Calculated properties

Mo(PhEt)2 adsorbed on Mo(110) precovered with 4.6 NH per nm², 1.75 nm² cell, PhEt: ethylbenzene by r²SCAN+rVV10//rev-vdW-DF2 (remark: the same calculation in rev-vdW-DF2 missed its lab check on clean surfaces) → surface binding energy of the adsorbate, E_b (negative if bound) -1.56 eV, adsorption energy difference from the bare surface (positive if weaker) 0.96 eV
aniline adsorbed on bare monoclinic ZrO2(001), molecularly adsorbed at 0.93 per nm² by r²SCAN+rVV10 (remark: the surface is metastable, as it has a lower form) → adsorption energy, negative when adsorption is favourable -1.54 eV
Ti(N(CH3)2)2Cl2 adsorbed on Si-terminated C54-TiSi2(111) precovered with 8.8 Si per nm², 1.36 nm² cell by rev-vdW-DF2 (remark: this method missed its lab check on clean surfaces) → surface binding energy of the adsorbate, E_b (negative if bound) -0.86 eV
RhCl(CO)2 on the (111) surface of rhodium precovered with 5.0 C2H5 species per nm², slab area 1.01 × 10⁻¹⁴ cm² per cell by RPBE//rev-vdW-DF2 (remark: the same calculation in rev-vdW-DF2 missed its lab check on clean surfaces; the layer rearranges into a higher form than its reference, and a lower one may exist) → surface binding energy of the adsorbate, E_b (negative if bound) 0.03 eV, adsorption energy difference from the bare surface (positive if weaker) 1.96 eV
GaMe3 adsorbed on Ge(111), with one Cl on each top Ge atom, coverage 0.80 per nm², intact by r²SCAN+rVV10 (remark: not checked against measurements) → adsorption energy, negative when adsorption is favourable -0.37 eV
Ru(acac)2(CO)2 adsorbed on Ru(0001) precovered with 4.4 C2H5 per nm², 1.59 nm² cell, acac: acetylacetonate by optB88-vdW//rev-vdW-DF2 (remark: the same calculation in rev-vdW-DF2 missed its lab check on clean surfaces; the layer rearranges into a higher form than its reference, and a lower one may exist; the search may have missed a lower arrangement of the layer) → surface binding energy of the adsorbate, E_b (negative if bound) -1.74 eV, adsorption energy difference from the bare surface (positive if weaker) 1.03 eV
Al(N(CH3)2)3 adsorbed on Al-terminated θ-CuAl2(001) precovered with 2.2 acac per nm², 1.83 nm² cell, acac: acetylacetonate by r²SCAN+rVV10//rev-vdW-DF2 (remark: the same calculation in rev-vdW-DF2 missed its lab check on clean surfaces; the surface itself rearranges; the layer rearranges into a higher form than its reference, and a lower one may exist; the layer has a lower arrangement that the search missed) → surface binding energy of the adsorbate, E_b (negative if bound) -1.63 eV, adsorption energy difference from the bare surface (positive if weaker) 1.29 eV
AlClF2 on Al-terminated D0₂₃-ZrAl3(110) by r²SCAN+rVV10//rev-vdW-DF2 (remark: the same calculation in rev-vdW-DF2 missed its lab check) → surface binding energy of the adsorbate, E_b (negative if bound) -2.56 eV, energy of formation from Al(s), HCl(g), HF(g) and H2(g) -6.14 eV
EtSH adsorbed on AlN(10-10), with one NH2 on each top Al and one H on each top N, molecularly adsorbed at 1.08 per nm² by ωB97M-V//r²SCAN+rVV10 (remark: not checked against measurements) → adsorption energy, negative when adsorption is favourable -0.44 eV
N2 adsorbed on hydroxylated bixbyite In2O3(111), with 3.4 bridging OH per nm², coverage 0.56 per nm², intact by RPBE-D3//r²SCAN+rVV10 (remark: not checked against measurements) → adsorption energy, negative when adsorption is favourable -0.13 eV
atomic Br adsorbed on Si-terminated NbSi2(10-12) precovered with 6.5 Br per nm², 1.53 nm² cell by r²SCAN+rVV10//rev-vdW-DF2 (remark: the same calculation in rev-vdW-DF2 missed its lab check on clean surfaces; the surface itself rearranges) → surface binding energy of the adsorbate, E_b (negative if bound) -2.42 eV, adsorption energy difference from the bare surface (positive if weaker) 0.95 eV
octafluorocyclobutane adsorbed on hydroxylated bixbyite Y2O3(111), with 3.1 bridging OH per nm², molecularly adsorbed at 0.52 per nm² by rev-vdW-DF2//r²SCAN+rVV10 (remark: not checked against measurements) → adsorption energy, negative when adsorption is favourable -0.39 eV